{"compound": "bare Ru(0001)", "system": "reaction HfCp(OMe)3 → C8H13HfO3* + H* (by C-H scission; HfCp(OMe)3 = (cyclopentadienyl)trimethoxohafnium) at a full inhibitor layer of acetylacetone (enol) (bound by Hacac → C5H7O2* + ½ H2; 2.5 per nm²), less one molecule per cell,, 1.57 nm² cell", "method": "r2SCAN+rVV10", "remark": "an unconfirmed saddle; other bonds change too", "Bader charge of the reacting Ru atom at the transition state [e]": 0.09, "Bader charge of the reacting C atom at the transition state [e]": -0.30, "Bader charge of the reacting H atom at the transition state [e]": 0.04}